We ran r2SCAN+U on Li2Ni5MnO8 [P4122] and found that its K0 is 176 GPa.

We ran DFT-r2SCAN on monoclinic Ta3WMo [C2/m] and found that its K0 is 236 GPa.

We ran DFT-r2SCAN on tetragonal ZnAl2Se4 [I4122] and found that its K0 is 21 GPa. In experiments on ZnAl2Se4 (defect chalcopyrite, I-4), the bulk modulus is 43.7 GPa (second-order Birch-Murnaghan fit, high-pressure X-ray diffraction).

When LaCo2 [I41/amd] is calculated with DFT-r2SCAN, the K0 is 85 GPa.

We ran DFT-r2SCAN on monoclinic Y5Sb3O14 [Pm] and found that its K0 is 140 GPa.

When orthorhombic FeCoAl2 [Imma] is calculated with DFT-r2SCAN, the K0 is 146 GPa.

We ran DFT-r2SCAN on trigonal Cd4Ta2O9 [P-3c1] and found that its K0 is 152 GPa.

When cubic Ti4Cu8In3Al [Pm-3m] is calculated with DFT-r2SCAN, the K0 is 134 GPa.

We ran DFT-r2SCAN on orthorhombic CaCuVOF6 [Ima2] and found that its K0 is 62 GPa.

When rhombohedral MgHf2Ta2N6H2 [R-3m] is calculated with DFT-r2SCAN, the K0 is 114 GPa.

When tetragonal TiMn2C [P4/nmm] is calculated with DFT-r2SCAN, the K0 is 129 GPa.

We ran r2SCAN+rVV10 on orthorhombic ordered ZnSb0.5As0.5 [P212121] and found that its K0 is 65 GPa.